Calculated properties

zinc-blende gallium monoarsenide by DFT (PBEsol) => bulk modulus 69 GPa [experiment: bulk modulus = 75.5 GPa (zincblende, 300 K)]
N3 Si1 Y1 Zn1 in Cc by GW (G₀W₀@PBEsol) => theoretical band gap 3.36 eV
C6 N2 Nb4 Ta3 V1 in Cm by r2SCAN meta-GGA => density of states within about 0.4 eV of the Fermi level 0.617 states/eV per atom, energy of mixing from Ta3Nb4VN8 and Ta3Nb4VC8 in the Cm structure -4.471 meV/atom
Cu3 Sn1(0001) surface in P6_3/mmc, t_film = 8.5 Å by r2SCAN meta-GGA => density of states within about 0.2 eV of the Fermi level 0.270 states/eV per atom
Bi1 Ge1 Sb1 Te4 in R3m, two-dimensional structure, thickness 1 layer by DFT-LDA (remark: doubtful) => ionization potential 4.93 eV
Al1 Cu2 Ga1 O4 in P-3m1 by DFT (PBEsol) => mean electron effective mass 0.54 electron masses
C2 Nb1 Zr1 in R-3m, titanium incorporated on the niobium sublattice (Ti_Nb), 1 out of 7 by DFT (PBEsol) => substitution energy -0.32 eV
LiMgVO4 in Cmcm, neutral Mg interstitial, 28-atom cell by DFT (PBE) => largest shift of a host atom 1.727 Å
potassium chloropalladite (K2PdCl4) in P4/mmm, sodium incorporated on the potassium sublattice (Na_K), 1 out of 8 by r2SCAN meta-GGA => substitution energy 0.64 eV
B2 Cr1 Fe1 in Pmc2_1 by DFT (PBEsol) => formation energy -0.46 eV per atom
monoclinic gallium sesquioxide by HSEsol => theoretical band gap 4.02 eV [experiment: band gap = 4.8 eV (β, 298 K)]
Nb3 O8 V1 in Immm by SevenNet-0 (machine-learned potential) => bulk modulus 168 GPa